Computed values

α-cristobalite SiO2(101) with 4.9 single silanols per nm², reaction O-GaEt2* + OH → O-GaEt(CH2CH2)* + H2O (hydrogen abstraction by a radical; following O-H* + GaEt3 → O-GaEt2* + C2H6; the grafted Ga is bonded to one O and one OH of the surface), 1.63 nm² cell by r²SCAN+rVV10 (remark: not checked against measurements; no saddle was found) => activation barrier from the start of the path 0.00 eV, effective barrier with desorption included (largest climb from any state to a later one along the reaction path) 0.58 eV